- Cu2WO5 (C2/m): r2SCAN+U (remark: without scattering by spins) lattice thermal conductivity along a at 300 K by the Boltzmann equation in r2SCAN+U 1.93 W/(m K), lattice thermal conductivity along b at 300 K by the Boltzmann equation in r2SCAN+U 1.24 W/(m K), lattice thermal conductivity along c at 300 K by the Boltzmann equation in r2SCAN+U 1.24 W/(m K), lattice thermal conductivity in its best direction at 300 K by the Boltzmann equation in r2SCAN+U 2.83 W/(m K), mean lattice thermal conductivity with one isotope of each element at 300 K by the Boltzmann equation in r2SCAN+U 1.73 W/(m K)
- Y3GaO6 (Cmc21): G0W0 from r2SCAN (with r2SCAN's spin-orbit coupling added) calculated least direct gap by G0W0 with spin-orbit coupling 6.18 eV, calculated excess of the least direct gap over the band gap by G0W0 with spin-orbit coupling 0.15 eV
- MgNb₄VO₁₂ (No. 1): r2SCAN+U bulk modulus 109 GPa
- dizirconium silicide (Zr₂Si) (No. 140): GGA-PBEsol calculated band gap 0.00 eV [experimental value: band gap 0 eV (tetragonal, metallic, no gap)]
- Th4SbTe3 (P4/mmm): r2SCAN+rVV10 volume 28.4 Å³ per atom
- Pt₅Ag₇ (No. 6): r2SCAN+D4 volume 16.1 Å³ per atom
- (100)-oriented CaAs₂P surface (No. 2): r²SCAN ionization potential 3.44 eV
- BaCu₃Ga₂ (No. 63): r²SCAN resistivity at 300 K of a square wire 8 nm wide in r2SCAN, with any correction for spin-orbit coupling 52.3 μΩ cm, Drude lifetime of the electrons at 300 K in r2SCAN, with any correction for spin-orbit coupling 7.8 fs, phonon-limited resistivity at 77 K by Ziman's formula in r2SCAN, with any correction for spin-orbit coupling 10.41 μΩ cm, plasma energy in r2SCAN, with any correction for spin-orbit coupling 3.41 eV, rise of the phonon-limited resistivity with temperature at 300 K in r2SCAN, with any correction for spin-orbit coupling 0.349 % per K, ratio of the highest to the lowest resistivity by direction 2.11
- scheelite strontium tungsten oxide (No. 88): AMSET without the carriers' screening of phonons (r2SCAN's bands fitted to HSE06's, with spin-orbit coupling) mobility of electrons at 600 K by AMSET 0.0 cm²/(V s), peak power factor with electrons at 600 K by AMSET 1.6 μW/(cm K²), Seebeck coefficient with 10¹⁹ electrons per cm³ at 600 K by AMSET -545 μV/K, peak figure of merit with electrons at 600 K for an assumed lattice 0.09, mobility of electrons at 600 K by AMSET along the second-best axis 1 cm²/(V s), rate at which polar phonons scatter electrons in the pure crystal at 600 K 760.2 per ps
- Ba₂Zr₇O₁₆ (No. 148): r2SCAN+rVV10 shear modulus 88 GPa, Young's modulus 229 GPa
- LaV3O9 (P21/m), (101) surface: r²SCAN surface energy 0.53 J/m²
- Rh₂Pt₅ (No. 12): r²SCAN shear modulus 93 GPa, Young's modulus 247 GPa